DFT results

| Crystal | Symmetry | System | Functional | Remark | Result |
|---|---|---|---|---|---|
| bare W(110) slab | - | inhibitor layer of benzenethiol (bound by PhSH → C6H5* + S* + ½ H2), surface cell area 1.48 nm², 0.7 molecules nm⁻² | r2SCAN+rVV10 | the first product reacted further; this form may be reached only by further steps | average carbon–tungsten distance for the bonds that attach the adsorbate to the surface 2.36 Å; mean fragment charge (Bader) for the largest adsorbed piece of a molecule -1.24 e; dipole moment change per cell with respect to the uninhibited surface (positive end outward = positive) 0.40 e Å |
| a single Ir adatom at a B step (with a triangular microfacet), with Ti in every second site of its edge, of Ir(111) | - | - | transition-state theory on r2SCAN+rVV10 | this method missed its lab check on barriers; the adatom is metastable, as it's lower once it enters or rearranges the surface; the program warned about an electronic state; the added element's arrangement is assumed; the prefactor is assumed, and may be tenfold off; only a scale, as the barrier is under 3 kT | exchange-mediated step-descent rate per path, 250 °C 3e+11 s⁻¹; exchange-mediated step-descent rate per path, 400 °C 4.9e+11 s⁻¹ |
| amorphous Ga-Zn-O with Ga:Zn = 2:1 | - | Ga atom (neighbours O at 1.89, 1.89 and 1.91 Å; nearest metal Ga at 2.78 Å; 1.73 Å from the defect) with the most spin in its sphere at an O vacancy (charge +1; the missing O was bonded to 2 Ga and 1 Zn; nearest metals Zn at 1.6 Å, Ga at 1.7 Å, Ga at 2.7 Å, Ga at 3.2 Å and Ga at 3.5 Å) | LAK on r2SCAN geometries | a learned potential made the glass; this form is never the stable one in HSE06 | site-projected s spin magnetisation (PAW sphere) 0.123 electrons; np↑ − np↓ within the atomic PAW sphere 0.116 electrons; l = 2 spin population in the atom's PAW augmentation sphere 0.002 electrons |
| stack of pseudomorphic GaP on Si(001) | - | interface #2 | TASK | the same calculation in HSE06 missed its lab check | valence band offset (VBM of Si less that of GaP) 0.85 eV |
| amorphous In-Zn-O with In:Zn = 1:3 | - | Zn atom (bonded to 4 O; 3.39 Å from the defect) at an O vacancy holding two H (charge +2; as one H on metal and a hydroxyl; the missing O was bonded to 1 In and 3 Zn; nearest metals Zn at 2.0 Å, Zn at 2.3 Å, Zn at 2.4 Å, In at 2.4 Å and Zn at 3.2 Å) | HSE06 on r2SCAN geometries | such values missed their lab check; a learned potential made the glass | ⁶⁷Zn quadrupole coupling constant (C_Q) 39.7 MHz |
| beta-Si3N4 | - | substitutional B impurity at the Si site (B_Si), Δμi = 0 for all elements, relative to the elemental phases | r2SCAN with HSE06 band edges | not checked against measurements | ΔHf (EF = E_VBM + Eg/2) 1.17 eV; most stable charge state with the Fermi level at midgap -1 e |
| rhombohedral GeTe | - | Ar interstitial (Ar_i) | HSE06 hybrid DFT | the guest may have taken a host atom's site | r_min(Ar–Ge), charge state q = 0 3.04 Å; r_min(Ar–Te), charge state q = -2 3.23 Å |
| a-SiO2 with 4.1 F/nm² | - | ligand transfer F* + BCl3 → Cl* + BFCl2, which hands Cl to a top Si atom (originally bonded to 3 O and 1 F), 1.45 nm² supercell | transition-state theory on HSE06-D3(BJ)//r2SCAN+rVV10 | r2SCAN+rVV10 missed its lab check on barriers; one patch of a glass that a learned potential made | log10 of the rate of passing over the activation barrier in s⁻¹ per available site, gas reactant at 1 Torr, 150 °C -13.3; log10 of the rate of passing over the activation barrier in s⁻¹ per available site, gas reactant at 1 Torr, 250 °C -10.6; log10 of the rate of passing over the activation barrier in s⁻¹ per available site, gas reactant at 1 Torr, 350 °C -8.7; log10 of the unimolecular rate constant in s⁻¹ at 150 °C, adsorbed state to transition state -8.0; log10 of the unimolecular rate constant in s⁻¹ at 250 °C, adsorbed state to transition state -4.3; log10 of the unimolecular rate constant in s⁻¹ at 350 °C, adsorbed state to transition state -1.8 |
| Ce-alloyed polar Pca2₁ HfO2 with Ce on 18.8% of cation sites | - | cell and ions relaxed to zero stress, single Hf26Ce6O64 SQS cell, single-domain state, 1 along the long axis, 3 along P measured from the fluorite phase | HSE06 hybrid DFT | not checked against measurements | elastic stiffness constant C44 87 GPa; elastic stiffness constant C55 72 GPa; elastic stiffness constant C66 109 GPa |
| wurtzite GaN | P63mc | O on N's site next to interstitial H, charge 0, Cs symmetry, local vibrational mode: the 2nd highest of 4 | r2SCAN meta-GGA | - | Δω_harm (H→D at the defect) -351.1 cm^-1; ratio of harmonic wavenumbers before and after replacing the H atom in the defect with deuterium 1.373; isotopic shift in harmonic frequency when the defect's ¹⁶O is replaced by ¹⁸O -2.3 cm^-1 |
| the reaction CHCHCHCH(C)O* → CHCCHCH(C)O* + H* on Mo(111) | - | - | optB88-vdW//rev-vdW-DF2 | not checked against measurements | energy change of the surface reaction, each species adsorbed on its own 0.10 eV |
| dissociation of adsorbed SiHCH2CHCH2 into adsorbed SiCH2CHCH2 and H on the Ni/Si-terminated NiSi(111) surface | - | - | optB88-vdW//rev-vdW-DF2 | not checked against measurements; the surface itself rearranges; a pose that displaces a surface atom is lower | energy change of the surface reaction, each species adsorbed on its own -0.16 eV |
| reaction 4/3 AlH3(N(CH3)3)(g) + IrCl(CO)3(g) → IrAl(s) + 1/3 AlCl3(g) + 4/3 N(CH3)3(g) + 3 CO(g) + 2 H2(g) | - | - | ωB97M(2) with measured sublimation enthalpies and rev-vdW-DF2's formation energy of the solid | the same calculation in ωB97M-V missed its lab check | ΔrH(298 K) -0.85 eV |
| GaN (0001) growth surface, 2×2, with N adatoms and H surface coverage | - | neutral Ca atom on Ga's site, 1.05 nm² supercell | r2SCAN+rVV10 | this method missed its lab check; includes a rearrangement of the surface; other bonds change too; the polar slab has an unscreened field | segregation energy from the fifth atomic layer to the top atomic layer (a covered site) (negative if favourable) -1.43 eV |
| amorphous InGaZnO4 (cooled at 270 K/ps) | - | O atom (bonded to 1 In, 1 Ga and 1 Zn; 3.11 Å from the defect) at an O vacancy (charge +2; the missing O was bonded to 2 In and 1 Ga; nearest metals Ga at 2.1 Å, In at 2.4 Å, In at 2.8 Å, Ga at 3.5 Å and In at 3.8 Å) | HSE06 on r2SCAN geometries | such values missed their lab check; a learned potential made the glass; includes a lasting rearrangement of the glass | ¹⁷O C_Q 4.58 MHz |
| wurtzite ZnO | - | substitutional vanadium impurity at the Zn site, charge +2, spin 1/2, about Cs symmetry, nucleus: Zn with 4 O at 1.94 to 2.10 Å, 3.28 Å from the atom with the most spin, mean of 4 alike | HSE06 hybrid DFT | - | CQ(⁶⁷Zn) 22.9 MHz; EFG asymmetry (Vxx − Vyy)/Vzz 0.11; spin density integrated over the atom's Voronoi cell 0.002 electrons; l = 0 projected spin population in the atom's PAW sphere 0.001 electrons; Np↑ − Np↓ in the atom's PAW sphere 0.001 electrons |
| adsorbate-free monoclinic HfO2(001) surface | - | ordered monolayer of the sulfonic acid C12H26O3S (R-SO3H → RSO3* + H*, R = dodecyl, H* on a surface anion), Γ = 2.53 molecules nm⁻², 2/cell | optB88-vdW on rev-vdW-DF2 geometries | not checked against measurements; includes a rearrangement of the surface | average reaction energy per adsorbate (uncoated surface and gas as reference, negative = favourable) -4.35 eV |
| SiI3N(CH3)2(a) → N(CH3)2(a) + SiI3(a) at the Si-terminated Mo3Si(110) surface | - | - | rev-vdW-DF2 | not checked against measurements; an adsorbate has partly split | energy change of the surface reaction, each species adsorbed on its own -1.15 eV |
| bare TiN(100) | - | ordered monolayer of the phosphonic acid C12H27O3P (R-PO(OH)2 → RPO3H* + ½ H2, R = dodecyl), 3.74 molecules per nm², 1 per cell | BEEF-vdW on rev-vdW-DF2 geometries | this kind of calculation missed its lab check; such changes were mostly too negative | work function shift relative to the uncoated surface 0.59 eV |
| In-Ga-Zn oxide (amorphous, 1:4:1 metal atomic ratio) | - | Ga atom (neighbours O at 1.91, 1.92, 1.94, 1.99, 2.11 and 2.26 Å; nearest metal Ga at 3.08 Å; 4.85 Å from the defect) at an O vacancy (charge +1; the missing O was bonded to 1 In, 2 Ga and 1 Zn; nearest metals Ga at 1.7 Å, Zn at 2.0 Å, Ga at 2.3 Å, In at 2.4 Å and Ga at 3.5 Å) | r2SCAN meta-GGA | a learned potential made the glass; this form is never the stable one in HSE06 | site-projected s spin magnetisation (PAW sphere) 0.002 electrons; np↑ − np↓ within the atomic PAW sphere 0.001 electrons; l = 2 spin population in the atom's PAW augmentation sphere 0.001 electrons |
| N2H4* → NH2NH* + H* on the Mo/N-terminated β-Mo2N(001) surface | - | - | rev-vdW-DF2 | - | stretched N-H bond length in the TS geometry (bond breaking) 1.45 Å; magnitude of the imaginary frequency at the transition state in the rigid-slab approximation 1289 cm^-1; Q_ads^TS (Bader, net) -0.39 e; zero-point energy contribution to the forward activation barrier -0.23 eV |
| Cl transfer from adsorbed SiCl2OC(CH3)(CHC(CH3)(O)) to the Si-terminated PtSi(011) surface (lattice constants b < a < c) to give SiClOC(CH3)(CHC(CH3)(O))* and Cl* | - | - | optB88-vdW//rev-vdW-DF2 | the same calculation in rev-vdW-DF2 missed its lab check; the barrier may be far too high, as the path may not begin at the reactant's lowest pose | forward activation barrier from the adsorbed reactant 0.46 eV |
| the first intermediate in the aqueous cleavage of the Si-Si bond of SiH2(OH)-SiH2PH2 (a cluster model of phosphorus-doped silicon) by F⁻ | - | 3 further explicit waters, etchant at 1 mol/L, associative path; at this point: adduct | ωB97M-V/SMD//B3LYP-D4 | - | Si-Si Wiberg bond order (bond to the leaving group) 0.91; IAO partial charge of the central Si 0.91 e; IAO charge q(Si) of the leaving atom 0.29 e; Si-F Wiberg bond order (new bond) 0.34 |
| Cl-terminated Si(100)-(2×1), one Cl per surface dimer atom | - | reaction Cl* + aniline → NHPh* + HCl, 10 Pa gas pressure, 1.18 nm² cell | transition-state theory on rev-vdW-DF2//r2SCAN+rVV10 | this method missed its lab check on sticking probabilities; the saddle may be that of another motion | Arrhenius activation energy at 250 °C, relative to the adsorbed state 0.74 eV; lg(k/s⁻¹) for the reaction starting from the adsorbed state, 250 °C 3.8; log10 kr (reverse reaction, kr in s⁻¹) at 250 °C 6.9; log10 of the fraction of impinging molecules that react at 250 °C -10.1 |